Crystal & Space group & System & observed & Functional & Remark & Result \\
\hline
F6SrW & R-3m & - & - & PBEsol & doubtful: the cell is unstable against strain in DFT & elastic stiffness c11 72.88 GPa; elastic stiffness c12 66.01 GPa; elastic stiffness c13 41.69 GPa; elastic stiffness c33 115.8 GPa; elastic stiffness c44 -10.04 GPa \\
gamma-La & - & - & C44 10 GPa (bcc, bcc phase, stabilised by temperature) & r2SCAN+rVV10 & doubtful: the cell is unstable against strain in DFT & elastic stiffness c11 -18.16 GPa; elastic stiffness c12 47.92 GPa; elastic stiffness c44 4.11 GPa \\
CsF6Rb2Ru & Fm-3m & - & - & SevenNet-l3i5 (machine-learned potential) & - & elastic stiffness c11 76.01 GPa; elastic stiffness c12 10.91 GPa; elastic stiffness c44 -7.71 GPa \\
AlFeReRu & F-43m & keeping the MnRuFeAl lattice & - & PBEsol & doubtful & elastic stiffness c11 389.4 GPa \\
AgBiSe4Si & I-4 & - & - & r2SCAN & doubtful: the cell is unstable against strain in DFT & elastic stiffness c11 44.14 GPa; elastic stiffness c12 30.42 GPa; elastic stiffness c13 21.20 GPa; elastic stiffness c33 33.40 GPa; elastic stiffness c44 -8.38 GPa \\
LaLuO3 & P3m1 & - & - & SevenNet-0 (machine-learned potential) & - & elastic stiffness c11 182.7 GPa; elastic stiffness c12 151.7 GPa; elastic stiffness c13 75.49 GPa; elastic stiffness c33 144.0 GPa; elastic stiffness c44 54.05 GPa \\
Cr4Fe2Ni3Pt & P4mm & - & - & MACE-MPA-0 (machine-learned potential) & - & elastic stiffness c11 156.6 GPa; elastic stiffness c12 204.2 GPa; elastic stiffness c13 138.0 GPa; elastic stiffness c33 212.0 GPa; elastic stiffness c44 126.3 GPa \\
CaO3Zr & R-3c & - & - & rigid-ion Morse (force field) & - & elastic stiffness c11 336.4 GPa; elastic stiffness c12 155.9 GPa; elastic stiffness c13 123.3 GPa; elastic stiffness c33 234.6 GPa; elastic stiffness c44 -183.9 GPa \\
CaF6Re & R-3m & - & - & SevenNet-0 (machine-learned potential) & doubtful: the cell is unstable against strain in DFT & elastic stiffness c11 -375.1 GPa; elastic stiffness c12 543.6 GPa; elastic stiffness c13 44.07 GPa; elastic stiffness c33 88.12 GPa; elastic stiffness c44 -213.1 GPa \\
CoGe2Ni2Ti & P4mm & - & - & HSE06 & doubtful: the cell is unstable against strain in DFT & elastic stiffness c11 -78.60 GPa; elastic stiffness c12 333.0 GPa; elastic stiffness c13 102.5 GPa; elastic stiffness c33 267.4 GPa; elastic stiffness c44 48.60 GPa \\
CdO6Pb2Se & Fm-3m & - & - & PBEsol & doubtful: the cell is unstable against strain in DFT & elastic stiffness c11 229.3 GPa; elastic stiffness c12 96.48 GPa; elastic stiffness c44 -100.5 GPa \\
Ba2IrO6Pt & Fm-3m & - & - & CHGNet 0.3.0 (machine-learned potential) & - & elastic stiffness c11 -69.03 GPa; elastic stiffness c12 152.6 GPa; elastic stiffness c44 28.85 GPa \\
V5Se4 & I4/m & on the lattice of Ta5Se4 & - & CHGNet 0.3.0 (machine-learned potential) & - & elastic stiffness c11 -44.36 GPa; elastic stiffness c12 43.97 GPa; elastic stiffness c13 3.32 GPa; elastic stiffness c33 40.55 GPa; elastic stiffness c44 19.88 GPa \\
AlGeTa & I4mm & - & - & PET-OMat-S (machine-learned potential) & - & elastic stiffness c11 81.82 GPa; elastic stiffness c12 184.1 GPa; elastic stiffness c13 92.90 GPa; elastic stiffness c33 222.5 GPa; elastic stiffness c44 107.9 GPa \\
COSe & R3m & - & - & SevenNet-l3i5+D3(BJ) (machine-learned potential) & - & elastic stiffness c11 2.60 GPa; elastic stiffness c12 1.80 GPa; elastic stiffness c13 1.84 GPa; elastic stiffness c33 25.79 GPa; elastic stiffness c44 0.07 GPa \\
GaH6Ru & R-3 & - & - & r2SCAN & doubtful: the cell is unstable against strain in DFT & elastic stiffness c11 -1361 GPa; elastic stiffness c12 1391 GPa; elastic stiffness c13 96.67 GPa; elastic stiffness c33 87.04 GPa; elastic stiffness c44 -932.3 GPa \\